HNEtMe adsorbed on bare Rh(111) (coverage 1.01 per nm², intact) was studied in r2SCAN+rVV10, where its net Bader charge on the adsorbate equals 0.16 e and its work function change on adsorption equals -1.25 eV.

Ti(C5Me5)(OMe)3 adsorbed on α-cristobalite SiO2(101) with 4.9 single silanols per nm² (coverage 0.61 per nm², intact) was studied in r2SCAN+rVV10, where its net Bader charge on the adsorbate equals 0.10 e and its vacuum level shift on adsorption equals -1.17 eV.

Within rev-vdW-DF2, IrO(MeCp) adsorbed on Ir(211) is found to have a net Bader charge on the adsorbate of -0.33 e, a work function change on adsorption (one adsorbate per 1.09 nm²) of -1.06 eV and a highest harmonic wavenumber of the adsorbate of 3112 cm-1.

Ru(CH3C(O)CHC(CH2)O)(acac) adsorbed on Ru(10-15) (acac: acetylacetonate) was studied in rev-vdW-DF2, where its net Bader charge on the adsorbate equals -1.29 e, its work function change on adsorption (one adsorbate per 1.69 nm²) equals -0.46 eV and its highest harmonic wavenumber of the adsorbate equals 3070 cm-1.

Within r2SCAN+rVV10, AlMe2Cl adsorbed on fluorinated wurtzite ZnO(0001), with 5.6 bridging F per nm² (coverage 0.92 per nm², intact) (remark: the slab has an unscreened polarization field; at best metastable, as a reacted form is lower in r2SCAN+rVV10; a bond of the surface opens) is found to have a net Bader charge on the adsorbate of 0.17 e and a vacuum level shift on adsorption of -0.02 eV.

the CH3F/TiN(100) adsorption system with a bare substrate (coverage 0.86 per nm², intact) was studied in r2SCAN+rVV10 (remark: the program warned about an electronic state), where its net Bader charge on the adsorbate equals -0.03 e and its work function change on adsorption equals -0.45 eV.

Within rev-vdW-DF2, AlF2 adsorbed on Mo(111) is found to have a net Bader charge on the adsorbate of -0.28 e, a work function change on adsorption (one adsorbate per 1.2 nm²) of 0.27 eV and a highest harmonic wavenumber of the adsorbate of 545 cm-1.

atomic Cl adsorbed on hydroxylated monoclinic HfO2(-111), with 2.3 terminal OH, 2.3 bridging OH and 2.3 H2O per nm² (coverage 0.76 per nm²) was studied in r2SCAN+rVV10, where its net Bader charge on the adsorbate equals -0.48 e, its vacuum level shift on adsorption equals 0.21 eV and its magnitude of the adsorbate's Hirshfeld spin moment equals 0.34 μB.

ClF3 adsorbed on amorphous Al2O3 with 7.2 F per nm² (coverage 0.90 per nm², intact) was studied in r2SCAN+rVV10 (remark: partly dissociated, with a bond stretched by over 18%; one small patch, and a learned potential made the glass; the surface is metastable, as it has a lower form; a bond of the surface opens), where its net Bader charge on the adsorbate equals -0.10 e and its vacuum level shift on adsorption equals -0.43 eV.